Computed values

Calculations on F on O's site next to Nb on Hf's site in monoclinic HfO2 (P21/c) (in its lowest form at each charge) with r2SCAN meta-GGA (remark: the supercell may bias an open shell's anisotropy; not checked against measurements) yield a lowest eigenvalue of the elastic dipole tensor in charge state 0 (positive for lattice expansion) of -0.4 eV, a median of the three elastic dipole tensor eigenvalues for the defect with charge 0 (positive when the crystal tends to expand) of 2.1 eV and a largest eigenvalue of the defect force-dipole tensor at charge 0 (positive when the defect expands the lattice) of 5.1 eV.
With rev-vdW-DF2, we obtain for the reaction Ir(EtCp)(cod)* → Ir(cod)* + (EtCp)* on Ir(100) (cod: 1,5-cyclooctadiene) (remark: this method puts whole depositions too far uphill) a reaction energy at infinite separation of the adsorbed species of -3.97 eV.
With rev-vdW-DF2, we obtain for the band of the antisymmetric Mo-N stretch of N bonded to two C and Mo (mixed with the symmetric N-C stretch of CH3 bonded to N; rock of CH3 bonded to N; one mode per cell) at the reacting site after the step O-Mo(NMe2)3* → O-MoH(NMe2)2* + MeN=CH2 (earlier: Mo(NMe2)4 binds at O-H and loses NMe2 as HNMe2) on α-cristobalite SiO2(101) with 4.9 single silanols per nm² (1.6 nm² cell) (remark: such values missed their lab check in r2SCAN+rVV10; the product may have lower forms) a harm. freq. of 580 cm⁻¹.
Calculations on the removal of one surface atom as InBr3(g) on surface of amorphous InGaZnO₄, initially clean, with HBr adsorbed at an areal density of 6.0 nm⁻² (1.16 nm² supercell) with r2SCAN+rVV10 (remark: not checked against measurements; a rebuilt layer, which a real surface needn't reach; an upper bound; one patch of a glass that a learned potential made) yield a ΔE_rem (minimum over sites found, any ligands supplied by the surface) of 4.85 eV.
Calculations on a single Sn adatom on Mg(0001) with r2SCAN+rVV10 (remark: this method missed its lab check on barriers) yield a lowest-barrier direction's hop activation energy of 0.044 eV.
With HSE06 hybrid DFT, we obtain for Al on Ga's site next to B on Ga's site in wurtzite GaN (P63mc) (charge +1, spin 1/2, about Cs symmetry, nucleus: N with 1 Al at 1.89 Å and 2 Ga at 1.94 Å, with the most spin) a ¹⁴N isotropic hyperfine coupling constant of 28.8 MHz, a ¹⁴N anisotropic hyperfine constant b (A∥ = a + 2b) of 37.3 MHz, a quadrupolar coupling constant C_Q for nitrogen-14 of 4.89 MHz, a quadrupolar asymmetry parameter η_Q of 0.24, an integrated spin magnetization in the atom's Voronoi volume of 0.815 electrons and a N_s↑ − N_s↓ in the atom's PAW sphere of 0.021 electrons.
Calculations on interstitial Cl in tetragonal ordered In₀.₅Al₀.₅P (No. 115) (growth conditions chosen to minimise the dopant's formation energy, Cl chemical potential -1.88 eV referenced to the element) with r2SCAN with HSE06 band edges (remark: a lower state may be missing; not checked against measurements) yield a formation energy at the VBM for charge state +1 of 2.19 eV, a formation energy at the VBM for charge state 0 of 3.42 eV, a formation energy at the VBM for charge state -1 of 4.87 eV and an E_form (E_F at midgap) of 3.32 eV.
Calculations on an O vacancy with added NH near the interface of amorphous SiO₂ on amorphous InGaZnO₄ (at a depth of 1.6 Å in amorphous SiO₂ from interface 1) with HSE06 hybrid DFT (remark: one site in one model) yield a total spin magnetic moment (q = 0) of 0.00 μB.
With r2SCAN meta-GGA, we obtain for AlN (P63mc) with C on 6.25% of the Al sites (3.0×10²¹ cm⁻³) (periodic array of neutral dopants, at the undoped r2SCAN lattice, site symmetry m, no spin-orbit coupling) (remark: not checked against measurements; other states lie between the host-like edges) a theoretical doping-induced band gap change between the host-like band edges of -0.218 eV.
Calculations on the reactant complex of the gas-phase ligand exchange Nb(CH3)2F3 + Al(CH3)3 → Nb(CH3)3F2 + Al(CH3)2F (singlet) with r2SCAN-D4//ωB97X-D3(BJ) (remark: not checked against measurements) yield an enthalpy minus the summed enthalpies of the isolated reactants, all at 298 K of -41.2 kJ/mol.
Calculations on the reactant complex of the gas-phase oxidative addition Ni(CO)3 + PH3 → NiH(PH2)(CO)3 (singlet) with PW6B95-D3(BJ)//ωB97X-D3(BJ) (ωB97X-V for some structures) (remark: not checked against measurements) yield an enthalpy minus the summed enthalpies of the isolated reactants, all at 298 K of -75.1 kJ/mol.
With r2SCAN meta-GGA, we obtain for an As atom occupying a Zn lattice site in sphalerite (zinc(II) sulfide) a Q_Bader(As), q = +3 of 1.19 e, a Q_Bader(As), q = +2 of 0.97 e, a Q_Bader(As), q = +1 of 0.91 e, a Q_Bader(As), q = 0 of 0.61 e and a Q_Bader(As), q = -1 of 0.29 e.
Calculations on cubic Au (gold) (No. 225) (sheared along [1-10] on (111), cell otherwise free to relax) with GGA-PBEsol (remark: not checked against measurements; so low a stress is rough, and there may be a later peak) yield a shear strain (engineering) at peak stress of 8.8 %.
Calculations on a free-standing 0.41 nm thick (10-11) film of VSi2 (P6222) (9 atomic layers, both faces Si-terminated and cut 0.60 Å above the next Si layer) with RPBE on rescaled r2SCAN geometries yield a density of states at the Fermi level of 0.523 states/(eV atom).
With r2SCAN meta-GGA, we obtain for an O atom (bonded to 1 Ga and 2 Zn; 3.16 Å from the defect) at an O vacancy holding one H (charge +1; as H on metal; the missing O was bonded to 1 Ga and 3 Zn; nearest metals Zn at 1.8 Å, Zn at 1.8 Å, Zn at 2.2 Å, Ga at 2.7 Å and Zn at 3.3 Å) in a-In–Ga–Zn–O with cation ratio In:Ga:Zn = 1:1:2 (remark: not checked against measurements; a learned potential made the glass; without the cell's charged background, about 0.2 eV higher per unit of positive charge; with the core hole its sign may differ) an initial-state contribution to the O 1s binding energy shift from the average over O atoms in the defect-free film of 0.00 eV and a change in the atom's initial-state O 1s binding energy on introducing the defect of 0.07 eV.
Calculations on tetragonal (P42/nmc) Hf0.5Zr0.5O2 with Sc on 9.38% of the cation sites and V on 9.38% of the cation sites (stress-free, one quasi-random Hf13Zr13Sc3V3O64 cell) with HSE06 hybrid DFT (remark: not checked against measurements; the tetragonal cell is distorted, and is tetragonal only on average) yield a smallest pseudocubic lattice constant of 5.032 Å, a second-longest pseudocubic lattice parameter of 5.089 Å and a long-axis lattice parameter of the pseudocubic cell of 5.210 Å.
Calculations on Ru migration by the vacancy mechanism in Ru2Al3 (I4/mmm) (self-diffusion) with PBEsol on r2SCAN geometries (remark: not checked against measurements; activation energies built on it missed their lab check) yield an E_m in the (001) plane of 3.09 eV and an upper bound on the 3D migration barrier of 6.66 eV.
With GGA-PBEsol, we obtain for a single Ir atom adsorbed on the Pt(111) surface at a biaxial tensile strain of 1.5% (remark: functionals disagree on its spin) a nearest-neighbor Pt distance at the saddle point of the minimum-barrier hop of 2.40 Å, a height above the topmost atom of the clean surface at the saddle point of the lowest-barrier hop of 1.66 Å, a Bader charge at the saddle point for the most favorable hop of 0.10 e and an unsigned Hirshfeld spin moment of the adatom in the transition state for the easiest hop of 0.94 μB.
With rev-vdW-DF2, we obtain for CH₂* → CH* + H* on the Al-terminated D0₂₃ ZrAl₃(110) surface (remark: this method missed its lab check) a transition-state energy relative to the adsorbed reactant of 1.18 eV.
With HSE06 on r2SCAN geometries, we obtain for an O atom (bonded to 1 Ga and 2 Zn; 3.88 Å from the defect) at interstitial H (charge -1; as a hydroxyl; nearest metals Zn at 2.2 Å, Zn at 2.5 Å, Ga at 2.7 Å, Ga at 2.8 Å and Ga at 3.0 Å) in gallium zinc oxide (amorphous, 1 Ga per 1 Zn) (remark: such values missed their lab check; a learned potential made the glass; metals trap two of the electrons) a ¹⁷O quadrupolar coupling constant C_Q of -3.35 MHz.
With r2SCAN on HSE06 geometries, we obtain for a complex of a C atom occupying an Al lattice site and a Ge atom occupying an Al lattice site in sapphire (aluminium oxide) (charge +1, spin 1/2, about C3 symmetry, nucleus: Ge with 6 O at 1.85 to 1.93 Å, part of the defect, 3.6 Å from the atom with the most spin) a ⁷³Ge quadrupolar coupling constant of -6.06 MHz and an integrated spin magnetization in the atom's Voronoi volume of 0.000 electrons.
With ωB97M-V/SMD//B3LYP-D4, we obtain for the second transition state in the aqueous cleavage of the Si-C bond of SiF3-CH2SiH3 (a cluster model of SiC or SiCO) by HF with H3O⁺ (3 further explicit waters, etchant at 1 mol/L, its parts already together, associative path; at this point: Si-C breaks and H transfer) a Si-C Wiberg bond order (bond to the leaving group) of 0.58, an IAO-derived charge of the silicon center of 2.00 e and an IAO partial charge of the leaving carbon atom of -1.12 e.
With r2SCAN+rVV10//rev-vdW-DF2, we obtain for the reaction Rh(Me-amd)(CO)2* + H* → Rh(CO)2* + HMe-amd* on Rh(111) precovered with 10.2 H per nm² (1.57 nm² cell, HMe-amd: N,N'-dimethylacetamidine, Me-amd: N,N'-dimethylacetamidinate) (remark: the same calculation in rev-vdW-DF2 missed its lab check on clean surfaces' barriers; a ligand is bound by another atom than usual; the barrier may be far too high, as the path may not begin at the reactant's lowest pose; DFT didn't follow the whole path; the slab's lower magnetic state isn't used) an activation barrier with respect to the separately adsorbed reactants of 1.26 eV.
Calculations on the reaction N2H4* → 2 NH2* on Ru(10-15) precovered with 2.2 tmm per nm² (1.35 nm² cell, tmm: trimethylenemethane) with harmonic transition-state theory on r2SCAN+rVV10//rev-vdW-DF2 (remark: the same calculation in rev-vdW-DF2 missed its lab check on clean surfaces' barriers; the layer has a lower arrangement that the search missed; counts from the reactant's rearranged layer; the search may have missed a lower arrangement of the layer) yield a log10 of the site-normalized backward rate constant in s⁻¹ at unit coverages, 300 °C of -14.3.
Calculations on migration of the Fe interstitial in cubic yttrium(III) oxide (path: the lowest for long-range travel, charge 0) with GGA-PBEsol (remark: a rival form or path lies close; not checked against measurements) yield a migration volume (positive if pressure raises the barrier) of 2.3 Å^3.
With TASK on r2SCAN+rVV10 geometries, we obtain for V-doped 2H-MoTe₂ (P63/mmc) with 4.17% of Mo sites substituted (5.4×10²⁰ cm⁻³) (layered crystal in bulk form, neutral dopant superlattice, r2SCAN+rVV10 cell parameters of the undoped host, SOC excluded) (remark: not checked against measurements; the sampled k-points may miss some valleys) an ε_v − ε_F for the undoped host with a jellium background at matched hole concentration of 0.131 eV.
With PBEsol + non-self-consistent spin-orbit coupling on rescaled r2SCAN geometries, we obtain for a free-standing 1.46 nm diameter [110] nanowire of PtAl2 (Fm-3m) (41 atoms per repeat, as Al27Pt14, 300 K, current along the wire) (remark: not checked against measurements) a ballistic conductance G_b of 9.01 G₀, a ballistic conductance per unit cross-sectional area of 0.416 ×10¹⁵ S/m², a specific ballistic conductance (G/A) divided by its bulk value of 0.485 and a (σ/τ)/(σ/τ)_bulk at equal constant τ of 0.276.
With PBEsol on rescaled r2SCAN geometries, we obtain for a free-standing 1.13 nm thick (11-20) film of MoP (P-6m2) (7 atomic layers, with 5.6 Cl atoms/nm² adsorbed in an ordered layer on the top face, 300 K, current along [1-100]) (remark: not checked against measurements; functionals differ widely on its moments; the adsorbed atoms are so close that they probably repel and overlap) a ballistic-limit G/W (chemical potential shift Δμ = -0.2 eV) of 3.67 G₀/nm, a ballistic-limit G/W (chemical potential shift Δμ = -0.1 eV) of 3.80 G₀/nm, a ballistic-limit G/W (chemical potential shift Δμ = +0.1 eV) of 3.97 G₀/nm and a ballistic-limit G/W (chemical potential shift Δμ = +0.2 eV) of 4.54 G₀/nm.
Calculations on monoclinic β-Ga₂O₃ (C2/m) with 1.67% of the Ga atoms replaced by Ce (6.3×10²⁰ cm⁻³) (ordered neutral dopants, site CN = 6 (O neighbors), undoped-host lattice (r2SCAN), w/o SOC) with TASK on r2SCAN geometries (remark: not checked against measurements; dopant states pin the Fermi level, so the carrier count is an estimate) yield a mean energy of the lowest majority-spin Ce f level in the conduction band (above the valence band edge) of 4.44 eV, a bottom of the lowest majority-spin Ce f level in the conduction band (above the valence band edge) of 4.43 eV, a top of the lowest majority-spin Ce f level in the conduction band (above the valence band edge) of 4.44 eV, a filling of the lowest majority-spin Ce f level in the conduction band of 83 % and a share on Ce of the lowest majority-spin Ce f level in the conduction band of 99 %.
With r2SCAN meta-GGA, we obtain for a regular Si-Si bond with added H and F near the interface of Si4O5N2 on Si(001) (1.0 Å deep in Si, measured from interface 1) (remark: one site in one model; not checked against measurements) a H + F binding energy vs. free atoms, positive when bound, at fixed charge state +2 of 8.45 eV, a H + F binding energy vs. free atoms, positive when bound, at fixed charge state 0 of 7.26 eV, a binding energy (positive if bound) relative to a free H atom and a free F atom (Fermi level at the VBM of Si) of 7.26 eV, a binding energy (positive if bound) relative to a free H atom and a free F atom (Fermi level at mid-gap of Si) of 7.26 eV and a binding energy (positive if bound) relative to a free H atom and a free F atom (Fermi level at the CBM of Si) of 7.26 eV.
With optB88-vdW//rev-vdW-DF2, we obtain for the splitting of H₂* into 2 H* on IrAl(110) terminated by both Al and Ir, with I precoverage of 4.9 per nm² (supercell area of 1.02 nm²) (remark: not checked against measurements; it may split as it lands) a reaction energy at infinite separation of the adsorbed species of -0.55 eV.
Calculations on single Nb atom on freestanding 1T-TiS₂ monolayer with one S vacancy in the top S layer (in its adsorbed configuration, reached from the upper face) with r2SCAN+rVV10 (remark: this method missed its lab check) yield an out-of-plane position relative to the sheet center plane of 2.05 Å.